{"formula": "LaPdAl2", "sg": "Cmcm", "xc": "r2SCAN", "formation energy [eV/atom]": -0.78}